Formula & Case & Method & Effective coordination number of cerium & Average length of bonds to Ce [angstrom] & Effective coordination number of zirconium & Average length of bonds to Zr [angstrom] & Effective coordination number of oxygen & Average length of bonds to O [angstrom] \\
\hline
Ce-substituted Pbca ZrO$_{2}$ (antipolar orthorhombic), Ce/(all cations) = 6.25% & film constrained in plane to the (111) net of the polar phase, biaxially strained by -2%, own lowest-energy orientation, alloy modeled by one Zr$_{30}$Ce$_{2}$O$_{64}$ SQS & r2SCAN+rVV10 & 6.8 & 2.249 & 6.8 & 2.138 & 3.4 & 2.141 \\